At the RPBE//r2SCAN+rVV10 level, the reaction Sc(PEt3)* + 3 F* → Sc vacancy + ScF3(PEt3)(g) at a top Sc atom (originally bonded to 5 F) on 5-coordinated surface site of ScF3 (100) (cell area 1.62 nm²) (remark: not checked against measurements; includes a rearrangement of the surface; the vacancy's form may be peculiar to r2SCAN+rVV10) shows a desorption energy of the etch product of 3.94 eV. At the ωB97M-V//r2SCAN+rVV10 level, the reaction Cd(NMe2)* + F* → Cd vacancy + CdF(NMe2)(g) at a top Cd atom (originally bonded to 7 F) on CdF2(111) (1.50 nm² cell) (remark: not checked against measurements; a state may be metastable) shows a desorption energy of the etch product of 4.30 eV. According to r2SCAN+rVV10, the reaction AgI* → Ag vacancy + AgI(g) at a top Ag atom (originally bonded to 4 Cl) on (100)-oriented AgCl surface (cell area 1.81 nm²) (remark: not checked against measurements; the whole slab distorted, so it may not be the real surface) has a desorption energy of the etch product of 3.14 eV. According to ωB97M-V//r2SCAN+rVV10, the reaction Cu(hfac)* → Cu vacancy + Cu(hfac)(g) at a top Cu atom (originally bonded to 3 Cl) on CuCl(110) (1.60 nm² cell) (remark: not checked against measurements; the whole slab distorted, so it may not be the real surface) has a desorption energy of the etch product of 2.01 eV. According to RPBE//r2SCAN+rVV10, the reaction Y(PMe3)* + 3 F* → Y vacancy + YF3(PMe3)(g) at a top Y atom (originally bonded to 3 O and 3 F) on fluorinated (111) surface of cubic bixbyite Y2O3, 3.1 F atoms/nm² (cell area 1.94 nm²) (remark: not checked against measurements; a state may be metastable) has a desorption energy of the etch product of 5.07 eV. According to r2SCAN+rVV10, the reaction Ca(tfac)2* + 2 H* (on O) → Ca vacancy holding 2 H + Ca(tfac)2(g) (tfac = trifluoroacetylacetonate) at a top Ca atom (originally bonded to 5 O) on bare CaO(100) (1.37 nm² cell) (remark: not checked against measurements) has a desorption energy of the etch product of 4.43 eV. According to RPBE//r2SCAN+rVV10, the reaction Zr(tfac)4* → Zr vacancy + Zr(tfac)4(g) (tfac = trifluoroacetylacetonate) at a top Zr atom (originally bonded to 6 F; already out on the surface, 6.4 Å from its lattice site) on F-terminated m-ZrO2(-111) (18.0 F nm⁻²) (on a reconstructed surface, cell area 1.33 nm²) (remark: not checked against measurements; a state may be metastable; crowded by its periodic images; includes a rearrangement of the surface; the surface has many rebuilt forms, and lower ones may exist; the surface is metastable, as it has a lower form) has a desorption energy of the etch product of -1.33 eV. At the ωB97M-V//r2SCAN+rVV10 level, the reaction Sn(N2H4)* + 4 F* → Sn vacancy + SnF4(N2H4)(g) at a top Sn atom (originally bonded to 6 F) on SnF4(001) (1.65 nm² cell) (remark: not checked against measurements) shows a desorption energy of the etch product of 4.58 eV. According to r2SCAN+rVV10, the reaction Ga(OCH3)2* + F* → GaF(OCH3)2(g) at the added Ga atom (originally bonded to 6 F) on GaF3(01-12) with one added GaF3 unit (cell area 2.01 nm²) (remark: not checked against measurements) has a desorption energy of the etch product of 4.05 eV. At the HSE06-D3(BJ)//r2SCAN+rVV10 level, the reaction AlCl2* + F* → Al vacancy + AlFCl2(g) at a top Al atom (originally bonded to 6 F) on α-AlF3(01-12) at its sixfold site (1.92 nm² cell) (remark: not checked against measurements; a state may be metastable) shows a desorption energy of the etch product of 4.55 eV. According to HSE06-D3(BJ)//r2SCAN+rVV10, the reaction Mg(CH3)2* → Mg vacancy + Mg(CH3)2(g) at a top Mg atom (originally bonded to 3 O and 3 F) on fluorinated MgO(111), with 13.1 F per nm² (cell area 1.22 nm²) (remark: not checked against measurements) has a desorption energy of the etch product of 5.11 eV. At the rev-vdW-DF2//r2SCAN+rVV10 level, the reaction PdI* + Cl* → Pd vacancy + PdClI(g) at a top Pd atom (originally bonded to 4 Cl) on α-PdCl2, (110) surface (cell area 1.55 nm²) (remark: not checked against measurements; another spin state is close in energy) shows a desorption energy of the etch product of 4.62 eV. According to HSE06-D3(BJ)//r2SCAN+rVV10, the reaction CoI2* → CoI2(g) at the added Co atom (originally bonded to 4 Cl) on CoCl2(10-14) with one added CoCl2 unit (cell area 1.49 nm²) (remark: not checked against measurements) has a desorption energy of the etch product of 1.52 eV. According to rev-vdW-DF2//r2SCAN+rVV10, the reaction La(PF3)2* + 3 Cl* → La vacancy + LaCl3(PF3)2(g) at a top La atom (originally bonded to 8 Cl) on (10-10)-oriented LaCl3 surface (cell area 1.96 nm²) (remark: not checked against measurements; a state may be metastable) has a desorption energy of the etch product of 3.55 eV. At the HSE06-D3(BJ)//r2SCAN+rVV10 level, the reaction Zr(OH)2* + 2 F* → ZrF2(OH)2(g) at the added Zr atom (originally bonded to 6 F) on (100) surface of β-ZrF4 with one ZrF4 unit added (cell area 1.54 nm²) (remark: not checked against measurements) shows a desorption energy of the etch product of 2.18 eV. At the HSE06-D3(BJ)//r2SCAN+rVV10 level, the reaction Al(dmae)3* → Al vacancy + Al(dmae)3(g) (dmae = 2-dimethylaminoethoxide) at a top Al atom (originally bonded to 3 F and 3 O) on surface-fluorinated α-Al2O3(0001), 10.2 F nm⁻² (on a reconstructed surface, cell area 1.37 nm²) (remark: not checked against measurements; the surface has many rebuilt forms, and lower ones may exist) shows a desorption energy of the etch product of 7.44 eV. According to RPBE//r2SCAN+rVV10, the reaction In(CH3COO)3* → In vacancy + In(CH3COO)3(g) at a top In atom (originally bonded to 3 O and 3 F) on fluorinated (111) surface of cubic bixbyite In2O3, 3.4 F atoms/nm² (cell area 1.78 nm²) (remark: not checked against measurements; a state may be metastable) has a desorption energy of the etch product of 1.33 eV. According to HSE06-D3(BJ)//r2SCAN+rVV10, the reaction CuCl(py)2* + H* (on O) → Cu vacancy holding 1 H + CuCl(py)2(g) (py = pyridine) at a top Cu atom (originally bonded to 1 O) on clean Cu2O(111) surface (cell area 1.24 nm²) (remark: not checked against measurements; another spin state is close in energy; crowded by its periodic images; its electronic state is in doubt) has a desorption energy of the etch product of 4.10 eV. According to RPBE//r2SCAN+rVV10, the reaction ZrI3* + F* → ZrFI3(g) at the added Zr atom (originally bonded to 6 F) on β-ZrF4(100) with one added ZrF4 unit (1.54 nm² cell) (remark: not checked against measurements) has a desorption energy of the etch product of -0.69 eV.